Crystal	Symmetry	Case	Method	Remark	Result
aqueous Ti–N bond cleavage by H2O in TiF3-NHTi(OH)3 (oxidized Ti nitride surface cluster)	-	hydrolyzed in pure water, 3 more waters included explicitly	B3LYP-D4/C-PCM	this method missed its lab check; the metal has fewer neighbors than in many solids, so may react far more easily than its film; the metal may hold too few waters; ωB97M-V's barriers on metals are below measured ones; forms with a further bridge, which can be much lower, were left out	Gibbs energy rise at 25 °C (between the two points that set ωB97M-V's barrier) 33.2 kJ/mol
In-Ga-Zn oxide (amorphous, 3:1:2 metal atomic ratio)	-	O atom (bonded to 3 In and 1 Zn; 3.37 Å from the defect) at an O vacancy (charge +2; the missing O was bonded to 2 In, 1 Ga and 1 Zn; nearest metals In at 1.9 Å, Ga at 2.0 Å, In at 2.6 Å, In at 2.9 Å and Zn at 3.2 Å)	LAK on r2SCAN geometries	such values missed their lab check; a learned potential made the glass; includes a lasting rearrangement of the glass	quadrupole coupling C_Q of ¹⁷O 2.18 MHz
w-AlN	-	defect pair of substitutional C on the N site and substitutional Ti on the Al site, charge +1, spin 1/2, about C3v symmetry, nucleus: Al with 4 N at 1.89 to 1.90 Å, 4.32 Å from the atom with the most spin, mean of 6 alike	DD-PBE0 on HSE06 geometries	the isotropic part lacks core polarization	isotropic ²⁷Al hyperfine coupling a -0.16 MHz; axial ²⁷Al hyperfine coupling b (A∥ = a + 2b) 0.53 MHz
OSG network (SiCOH) of composition Si32C16O48H32 whose bridging units are 25% CH2	-	reaction Si-O + CH3OH → Si-OCH3 + H-O of one molecule with one Si-O bond, one representative site, d(Si–O) = 1.62 Å, ∠Si–O–Si = 133°, attacked Si bound to 3 O + 1 C, leaving O to 2 Si	r2SCAN on r2SCAN+rVV10 geometries	the same calculation in r2SCAN+rVV10 missed its lab check on reaction energies; the glass is a bond-switching model	reaction energy (from the free gas and the empty glass, negative if favourable) 1.42 eV
amorphous SiOCN with 11% H (modelled as Si40O40N18C10H14)	-	reaction Si-C + HCl → Si-Cl + H-C of one molecule with one Si-C bond, at one 2.03 Å bond picked for a low transition state, with the attacked Si bonded to 1 O, 1 N and 2 C, and the leaving C to 4 Si at angles of 99°, 115° and 116° to the bond	transition-state theory on r2SCAN+rVV10	not checked against measurements; the glass is a bond-switching model; the highest of 2 saddles; no tunnelling or back reaction	log10 of the prefactor in s⁻¹ (including the zero-point term, 25 °C) 13.1; log10 of the rate constant in s⁻¹ (once the molecule is beside the bond, 400 °C) 1.9; log10 of the rate per bond in s⁻¹ (in equilibrium with the gas at 1 bar, 400 °C) -0.8; log10 of the prefactor in s⁻¹ (including the zero-point term, 400 °C) 12.4; log10 of the rate constant in s⁻¹ (once the molecule is beside the bond, 900 °C) 6.2; log10 of the rate per bond in s⁻¹ (in equilibrium with the gas at 1 bar, 900 °C) 2.1
CH3CH2I(ads) → C2H5(ads) + I(ads) on chd-precovered (1.9 nm⁻²) Ru(0001)	-	1.59 nm² cell, chd: 1,3-cyclohexadiene	harmonic transition-state theory on rev-vdW-DF2	this method missed its lab check on clean surfaces' barriers; further bonds break past the saddle	log10 of the forward rate constant in s⁻¹ (200 °C) 12.0; log10 of the forward rate constant in s⁻¹ (300 °C) 12.1; log10 of the forward rate constant in s⁻¹ (400 °C) 12.2; log10 of the backward rate constant in s⁻¹ (300 °C, per site at unit coverages) -0.9
fluorinated monoclinic HfO2(-111) surface (18.3 F/nm²)	-	C atom (bonded to H and 2 C; one of 3 alike) of intact adsorbed pyridine, θ = 0.76 nm⁻²	HSE06 ΔSCF on r2SCAN+rVV10 geometries	not checked against measurements; the surface is metastable, as it has a lower form; a bond of the surface opens	core-level C 1s binding-energy shift (relative to C bonded to H and 2 C in gaseous pyridine, a mean over 3 such atoms) 0.60 eV
cubic InAl3P4 (indium aluminum phosphide)	P-43m, No. 215	substitutional Sc on the In site, chemically ordered alloy	r2SCAN meta-GGA	-	distance from the Sc atom to its nearest neighbour, P (charge 0) 2.54 Å; displacement of the Sc atom from the lattice site (charge 0) 0.01 Å